Computed values

| formula | symmetry | case | functional | remark | electron affinity [eV] |
|---|---|---|---|---|---|
| Sb₈Te₃S₉ | - | nanosheet | PBE0@PBE | doubtful | 3.88 |
| monoclinic In₄S₅Se | C2 | (100) facet, film thickness 19.5 Å | PBE | - | 5.51 |